Calculated properties

r2SCAN-L predicts that In5SbAs4 (space group I4/mmm) (at 1 GPa) has a density of electronic states g(E) within roughly 0.2 eV on either side of the Fermi level of 0.535 states/eV per atom.
DFT-r2SCAN gives TiCo (space group Pm-3m) ((110)-plane biaxial strain: -1%) a density of electronic states g(E) within roughly 0.2 eV on either side of the Fermi level of 0.587 states/eV per atom, a mean magnitude of the group velocity on the Fermi surface of 4.322 10⁵ m/s, an electron spin polarization in an energy window around EF of 68.13 % and a largest local magnetic moment (spin contribution) of 1.389 Bohr magnetons.
BLYP predicts that Cu8AgAu (space group P2/m) has a density of electronic states g(E) within roughly 0.2 eV on either side of the Fermi level of 0.279 states/eV per atom.
DFT-r2SCAN predicts that RbAgBr3 (space group I4/m) (+3% axial strain along [100] at fixed cross-section) has a density of electronic states g(E) within roughly 0.2 eV on either side of the Fermi level of 0.209 states/eV per atom.
r2SCAN+rVV10 gives Mn5Os (space group Amm2) a density of electronic states g(E) within roughly 0.2 eV on either side of the Fermi level of 1.148 states/eV per atom.
mTASK predicts that La2Au3AlSn4 (space group P-4m2) has a density of electronic states g(E) within roughly 0.2 eV on either side of the Fermi level of 0.218 states/eV per atom.
DFT-r2SCAN gives TiPtGe2 (space group Pmc2_1) (uniaxial [010] strain of -3%) a density of electronic states g(E) within roughly 0.2 eV on either side of the Fermi level of 0.495 states/eV per atom.
DFT-PBEsol predicts that TaFeNi2 (space group P4/mmm) has a density of electronic states g(E) within roughly 0.2 eV on either side of the Fermi level of 0.903 states/eV per atom, a mean magnitude of the group velocity on the Fermi surface of 1.839 10⁵ m/s, an electron spin polarization in an energy window around EF of -71.74 %, a Hill-averaged shear modulus GH of 119.6 GPa, a Hill-averaged Young's modulus of 308.4 GPa and a C11 of 333.4 GPa.